V_O near the interface of SiO2 on Si0.75Ge0.25(001), Si0.75Ge0.25 lattice-matched in plane to Si, 2.0 Å into the amorphous SiO2 from interface 1, total charge 0, reaction: Si-Si + NH3 → Si-NH2 + H-Si / HSE06 (remark: one path at one site in one model; an end point may not be fully relaxed; the path dips below its end; not checked against measurements) / energy of the final state relative to the neutral site alone and NH3 in the gas 0.07 eV